Simulation summary

PBEsol molecular dynamics predicts that one impact of a neutral 5 eV Ar atom on graphite(0001) (incident at 60° from the normal, on a line that passes 1.79 Å from C at the top and 1.37 Å from C at the top, slab at 0 K) (remark: not checked against measurements; one trajectory, not a mean) has a number of the slab's bonds left broken of 0.00.